{"formula": "Fe₁₁Si₅", "sg": "Pm3̄m, no. 221", "case": "substitutional Sn on the Fe site (SnFe) (next to 8 Fe), x_Sn = 9.09%", "xc": "r2SCAN+SOC", "electronic density of states near the Fermi level (within about 0.4 eV) [states/eV per atom]": 0.526, "total spin magnetic moment of the cell [μB]": 8.347, "maximum site-projected spin moment [μB]": 2.946, "maximum absolute site-resolved orbital moment m_orb [μB]": 0.038}
{"formula": "SnTaZr₂Se₈", "case": "neutral Ta-on-Zr antisite (TaZr) (site 1 of 2) in a sheet, supercell size: 36 atoms", "xc": "GGA-PBEsol", "electronic density of states near the Fermi level (within about 0.4 eV) [states/eV per atom]": 0.283}
{"formula": "Ba2Ag4BiAs3", "sg": "P-4m2", "case": "neutral As vacancy (4-fold site), 30-atom cell", "xc": "BEEF-vdW", "electronic density of states near the Fermi level (within about 0.4 eV) [states/eV per atom]": 0.291}
{"formula": "InRu₂Pa", "sg": "I4/mmm, no. 139", "case": "substitutional Sn on the In site (SnIn), 25% Sn-doped, under -0.8% (001) epitaxial strain", "xc": "GGA-PBEsol", "remark": "doubtful: the average over energy may be far from the value at the Fermi level itself, and can even change the other way", "electronic density of states near the Fermi level (within about 0.4 eV) [states/eV per atom]": 1.099}
{"formula": "Sr3CuSn3", "sg": "P-1", "case": "neutral H interstitial, 28-atom cell", "xc": "HSE", "electronic density of states near the Fermi level (within about 0.4 eV) [states/eV per atom]": 0.298}
{"formula": "Pt5Cu3", "sg": "R-3m", "case": "Pd substituting for Pt (site 2 of 3), 5% Pd", "xc": "GGA-PBEsol", "electronic density of states near the Fermi level (within about 0.4 eV) [states/eV per atom]": 0.753}
{"formula": "As₂Te₅", "sg": "C2/m, no. 12", "xc": "rVV10", "electronic density of states near the Fermi level (within about 0.4 eV) [states/eV per atom]": 0.236}
{"formula": "WPO₅", "sg": "C2/c, no. 15", "case": "substitutional F on the O site (FO) (site 2 of 3), 1 in every 20 substituted", "xc": "WC", "electronic density of states near the Fermi level (within about 0.4 eV) [states/eV per atom]": 0.424}
{"formula": "Cu₅Pd₅Y₂", "sg": "Pmmm, no. 47", "xc": "r²SCAN", "electronic density of states near the Fermi level (within about 0.4 eV) [states/eV per atom]": 0.309}
{"formula": "Ag6Cu3Al2In", "sg": "C2/m", "xc": "vdW-DF3-opt2", "electronic density of states near the Fermi level (within about 0.4 eV) [states/eV per atom]": 0.307}
{"formula": "Rh₅Ir₅Fe₂", "sg": "P1̄, no. 2", "case": "neutral Ir vacancy (VIr) (next to 3 Fe, 3 Ir and 6 Rh), supercell size: 36 atoms", "xc": "DFT-LDA", "remark": "not the ground state", "electronic density of states near the Fermi level (within about 0.4 eV) [states/eV per atom]": 1.171, "spin polarization near E_F [%]": 3.80, "total spin magnetic moment of the cell [μB]": 14.09, "maximum site-projected spin moment [μB]": 2.501}
{"formula": "Pd₂SrGeP", "sg": "I4mm, no. 107", "case": "substitutional Cd on the Pd site (CdPd), 1 in every 10 substituted", "xc": "HSE", "electronic density of states near the Fermi level (within about 0.4 eV) [states/eV per atom]": 0.315}